{"compound": "Ti₅Te", "space_group": "Cmmm, no. 65", "method": "r²SCAN", "mean Bader charge (Ti) [e]": 0.36, "mean Bader charge (Te) [e]": -1.61}
{"compound": "RbBe₂InF₈", "space_group": "C2/m, no. 12", "method": "r²SCAN", "mean Bader charge (Rb) [e]": 0.94, "mean Bader charge (Be) [e]": 1.78, "mean Bader charge (In) [e]": 2.25, "mean Bader charge (F) [e]": -0.84}
{"compound": "CuAg₅Ga₄", "space_group": "C2/m, no. 12", "method": "r²SCAN", "mean Bader charge (Cu) [e]": -0.11, "mean Bader charge (Ag) [e]": -0.06, "mean Bader charge (Ga) [e]": 0.10}
{"compound": "Sc₆Ru₅Au", "space_group": "Immm, no. 71", "method": "r²SCAN", "mean Bader charge (Sc) [e]": 1.51, "mean Bader charge (Ru) [e]": -1.49, "mean Bader charge (Au) [e]": -1.58}
{"compound": "V₆Cr₅Fe", "space_group": "Immm, no. 71", "method": "r²SCAN", "mean Bader charge (V) [e]": 0.52, "mean Bader charge (Cr) [e]": -0.41, "mean Bader charge (Fe) [e]": -1.09}
{"compound": "NaSrPS₄", "space_group": "P2₁/m, no. 11", "method": "r²SCAN+rVV10", "mean Bader charge (Na) [e]": 0.89, "mean Bader charge (Sr) [e]": 1.56, "mean Bader charge (P) [e]": 1.62, "mean Bader charge (S) [e]": -1.02}
{"compound": "EuI₃O₉", "space_group": "P2₁/c, no. 14", "method": "r²SCAN", "mean Bader charge (Eu) [e]": 2.23, "mean Bader charge (I) [e]": 2.72, "mean Bader charge (O) [e]": -1.15}
{"compound": "CaMnAl₄", "space_group": "Pmma, no. 51", "method": "r²SCAN", "mean Bader charge (Ca) [e]": 1.30, "mean Bader charge (Mn) [e]": -2.98, "mean Bader charge (Al) [e]": 0.42}
{"compound": "Ni₂Pd₈Ag", "space_group": "C2/m, no. 12", "method": "r²SCAN", "mean Bader charge (Ni) [e]": 0.41, "mean Bader charge (Pd) [e]": -0.12, "mean Bader charge (Ag) [e]": 0.13}
{"compound": "Rb6SnCl8", "space_group": "R-3", "method": "r²SCAN+rVV10", "mean Bader charge (Rb) [e]": 0.86, "mean Bader charge (Sn) [e]": 1.31, "mean Bader charge (Cl) [e]": -0.81}
{"compound": "Y₂AgGa₉", "space_group": "P4/mmm, no. 123", "method": "r²SCAN", "mean Bader charge (Y) [e]": 1.51, "mean Bader charge (Ag) [e]": -0.25, "mean Bader charge (Ga) [e]": -0.31}
{"compound": "CaMgAu₂Al", "space_group": "I4̄m2, no. 119", "method": "r²SCAN", "mean Bader charge (Ca) [e]": 1.46, "mean Bader charge (Mg) [e]": 1.55, "mean Bader charge (Au) [e]": -2.19, "mean Bader charge (Al) [e]": 1.37}
{"compound": "Y5Pd2Sb", "space_group": "I4/mcm", "method": "r²SCAN", "mean Bader charge (Y) [e]": 1.41, "mean Bader charge (Pd) [e]": -2.27, "mean Bader charge (Sb) [e]": -2.25}
{"compound": "Y₂AgAl", "space_group": "Fm3̄m, no. 225", "method": "r²SCAN", "mean Bader charge (Y) [e]": 1.53, "mean Bader charge (Ag) [e]": -1.39, "mean Bader charge (Al) [e]": -1.66}
{"compound": "Y₂NiIr₂", "space_group": "Immm, no. 71", "method": "r²SCAN", "mean Bader charge (Y) [e]": 1.69, "mean Bader charge (Ni) [e]": -0.30, "mean Bader charge (Ir) [e]": -1.54}
{"compound": "HfNb", "space_group": "Imma, no. 74", "method": "r²SCAN", "mean Bader charge (Hf) [e]": 0.65, "mean Bader charge (Nb) [e]": -0.65}
{"compound": "LaBeThN₃", "space_group": "P2₁/m, no. 11", "method": "r²SCAN", "mean Bader charge (La) [e]": 1.90, "mean Bader charge (Be) [e]": 1.69, "mean Bader charge (Th) [e]": 2.37, "mean Bader charge (N) [e]": -1.98}
{"compound": "C₁₄H₁₄F₂N₂NiO₁₀S₂", "space_group": "P1̄, no. 2", "method": "r²SCAN+rVV10", "mean Bader charge (F) [e]": -0.69}
{"compound": "palladium pyrophosphate", "space_group": "C2/m, no. 12", "method": "r²SCAN", "mean Bader charge (Pd) [e]": 1.08, "mean Bader charge (P) [e]": 3.89, "mean Bader charge (O) [e]": -1.42}
{"compound": "Na₂TbWO₄(PO₄)", "space_group": "Ibca, no. 73", "method": "r²SCAN", "mean Bader charge (Na) [e]": 0.91, "mean Bader charge (Tb) [e]": 2.29, "mean Bader charge (W) [e]": 2.94, "mean Bader charge (P) [e]": 3.88, "mean Bader charge (O) [e]": -1.37}
{"compound": "Ta₄VMo₅", "space_group": "P4/mmm, no. 123", "method": "r²SCAN", "mean Bader charge (Ta) [e]": 0.55, "mean Bader charge (V) [e]": 0.67, "mean Bader charge (Mo) [e]": -0.58}
{"compound": "KUS2", "space_group": "R-3m", "method": "r²SCAN+rVV10", "mean Bader charge (K) [e]": 0.80, "mean Bader charge (U) [e]": 1.90, "mean Bader charge (S) [e]": -1.35}
{"compound": "K2PdBr6", "space_group": "Fm-3m", "method": "r²SCAN+rVV10", "mean Bader charge (K) [e]": 0.87, "mean Bader charge (Pd) [e]": 0.71, "mean Bader charge (Br) [e]": -0.41}
{"compound": "Y₅Ru", "space_group": "C2/m, no. 12", "method": "r²SCAN", "mean Bader charge (Y) [e]": 0.59, "mean Bader charge (Ru) [e]": -2.93}
{"compound": "C₁₂H₁₂N₂S₂", "space_group": "P2₁/c, no. 14", "method": "r²SCAN+rVV10", "mean Bader charge (C) [e]": 0.12, "mean Bader charge (H) [e]": 0.08, "mean Bader charge (N) [e]": -1.29, "mean Bader charge (S) [e]": 0.12}
{"compound": "ZnGa₄", "space_group": "P4/mmm, no. 123", "method": "r²SCAN", "mean Bader charge (Zn) [e]": -0.05, "mean Bader charge (Ga) [e]": 0.01}
{"compound": "BiZrNbO₆", "space_group": "P3̄1c, no. 163", "method": "r²SCAN", "mean Bader charge (Bi) [e]": 2.10, "mean Bader charge (Zr) [e]": 2.65, "mean Bader charge (Nb) [e]": 2.85, "mean Bader charge (O) [e]": -1.27}
{"compound": "NiRhAl₂", "space_group": "P4/mmm, no. 123", "method": "r²SCAN", "mean Bader charge (Ni) [e]": -1.37, "mean Bader charge (Rh) [e]": -2.59, "mean Bader charge (Al) [e]": 1.98}
{"compound": "La6As3P2S", "space_group": "C2/m", "method": "r²SCAN+rVV10", "mean Bader charge (La) [e]": 1.68, "mean Bader charge (As) [e]": -1.70, "mean Bader charge (P) [e]": -1.77, "mean Bader charge (S) [e]": -1.44}
{"compound": "(NO₂)OsF₆", "space_group": "Cmmm, no. 65", "method": "r²SCAN+rVV10", "mean Bader charge (Os) [e]": 2.76, "mean Bader charge (N) [e]": 1.07, "mean Bader charge (O) [e]": -0.08, "mean Bader charge (F) [e]": -0.61}
{"compound": "MnAu3Al2", "space_group": "Cmmm", "method": "r²SCAN", "mean Bader charge (Mn) [e]": 0.94, "mean Bader charge (Au) [e]": -1.52, "mean Bader charge (Al) [e]": 1.81}
{"compound": "ZrPdIn", "space_group": "P6̄2m, no. 189", "method": "r²SCAN", "mean Bader charge (Zr) [e]": 1.59, "mean Bader charge (Pd) [e]": -1.45, "mean Bader charge (In) [e]": -0.13}